Calculated properties

## molybdenum cluster (n = 6) on a monolayer MoS2 support, lowest form found, unreacted with the surface
HSE06+D3(BJ)//r2SCAN+rVV10 results
remark: the same calculation in r2SCAN+rVV10 missed its lab check; rests on an intact structure that is metastable against reacting with the surface
energy to split into adsorbed clusters of 4 and 2 atoms: 4.14 eV

## 6-atom Ir cluster on the bare α-MoO3(010) surface, lowest form found, unreacted with the surface
rev-vdW-DF2 results
remark: the same calculation in r2SCAN+rVV10 missed its lab check; rests on an intact structure that is metastable against reacting with the surface
energy to split into adsorbed clusters of 4 and 2 atoms: 1.79 eV

## a 6-atom Cu cluster on α-cristobalite SiO2(101) with 4.9 Cl per nm², lowest form found, unreacted with the surface
r2SCAN+rVV10 results
remark: this method missed its lab check; rests on an intact structure that is metastable against reacting with the surface
energy to split into adsorbed clusters of 4 and 2 atoms: 2.27 eV

## cluster of 6 Sb atoms on W(110), lowest form found, unreacted with the surface
RPBE results
remark: the same calculation in r2SCAN+rVV10 missed its lab check; a larger cell may hold a lower, longer shape
energy to split into adsorbed clusters of 4 and 2 atoms: -0.04 eV

## 6-atom Ru cluster on CH3-terminated Si(111), with one CH3 per top-layer Si atom, lowest form found, unreacted with the surface
r2SCAN+rVV10 results
remark: this method missed its lab check; a much lower form may have been missed; rests on an intact structure that is metastable against reacting with the surface
energy to split into adsorbed clusters of 4 and 2 atoms: 5.88 eV

## ruthenium cluster (n = 6) on a monolayer WSe2 support, lowest form found, unreacted with the surface
r2SCAN+rVV10 results
remark: this method missed its lab check; rests on an intact structure that is metastable against reacting with the surface; its magnetic state differs between methods
energy to split into adsorbed clusters of 4 and 2 atoms: 4.15 eV